1. Zr2TaGa2 in P4/mbm: r2SCAN meta-GGA DOS at the Fermi level (SOC included) 0.70 per eV per atom
2. Ca3Pt4In7 in C2/m: r2SCAN meta-GGA DOS at the Fermi level (SOC included) 0.38 per eV per atom
3. CoLaSn3 in I4mm, no. 107: r2SCAN meta-GGA DOS at the Fermi level (SOC included) 0.40 per eV per atom
4. InGa6Sn2 in C2/m: r2SCAN meta-GGA DOS at the Fermi level (SOC included) 0.36 per eV per atom